Computed values

formula  system  functional  remark  result
amorphous WO3 with 4.1 OH/nm² (model of the native oxide on W)  reaction C3H9Si* + H2 → C3H10Si + H* at a full inhibitor layer of (dimethylamino)trimethylsilane (bound by SiMe3(NMe2) + H* → SiC3H9* + C2H7N; 2.7 per nm²), 1.46 nm² cell, gas at 10 Pa  transition-state theory on r2SCAN+rVV10  this method missed its lab check on layers' densities and losses; a higher saddle may lie on the way; one patch of a glass that a learned potential made  Arrhenius Ea of the reaction from the adsorbed state at 250 °C 2.32 eV; log10 of the frequency factor for reaction of the adsorbed molecule in s⁻¹ at 250 °C 11.0; decadic logarithm of the rate coefficient in s⁻¹ for reaction out of the adsorbed state at 250 °C -11.3; log10(k_rev/s⁻¹) at 250 °C 2.2; base-10 logarithm of the reactive sticking coefficient, 250 °C -24.4
bare Pt(111)  full inhibitor layer of butanal (bound by butanal → C4H7O* + ½ H2), 1.67 nm² cell, 5.4 molecules per nm²  RPBE//r2SCAN+rVV10  r2SCAN+rVV10 missed its lab check on layers' densities and losses  mean reaction energy per molecule 0.22 eV; ΔE_rxn for re-adsorbing the most weakly bound molecule 1.42 eV
the reaction Al(Me-amd)(CH3)* → Al(Me-amd)* + CH3* on Ru(0001)  Me-amd: N,N'-dimethylacetamidinate  harmonic transition-state theory on rev-vdW-DF2  this method missed its lab check on barriers; no saddle, as the path falls straight to the products  decadic logarithm of the forward rate coefficient in s⁻¹ at 200 °C 10.0; decadic logarithm of the forward rate coefficient in s⁻¹ at 300 °C 10.8; decadic logarithm of the forward rate coefficient in s⁻¹ at 400 °C 11.4; log10 of the reverse rate constant in s⁻¹ at 300 °C, per site at unit coverages 12.3
the gas-phase dissociative ionization e⁻ + TiF → Ti⁺ + F + 2 e⁻  -  ωB97M-V//ωB97X-D3(BJ)  not checked against measurements; unsure, as CCSD(T) disagrees  thermochemical onset at 0 K 12.34 eV